Simulation summary

GaAu2Y2 [Cmmm] was studied in r²SCAN+SOC, where its formation energy equals -0.86 eV per atom.
Within PBEsol, InCuMg2S4 [I-42m] is found to have a formation energy of -0.95 eV per atom.
Within HSE06, Zn2AuMg [I-4m2] (remark: doubtful: it includes the strain energy of another functional's geometry) is found to have a formation energy of -0.25 eV per atom.
Within LDA, VMo3Ta2C3 [P3m1] is found to have a formation energy of -0.37 eV per atom.
SnRbAs [R3m] was studied in PBEsol, where its formation energy equals -0.36 eV per atom.
Cu8NbTaTi2 [C2/m] was studied in PBEsol (remark: doubtful: it relaxed to a cell whose proportions differ from the given one's by over 8%), where its formation energy equals -0.09 eV per atom.
LiCeGe [P6_3/mmc] was studied in PBEsol, where its formation energy equals -0.52 eV per atom.
PbTi10Si [C2/m] was studied in PBEsol (remark: doubtful: it relaxed to a cell whose proportions differ from the given one's by over 8%), where its formation energy equals -0.17 eV per atom.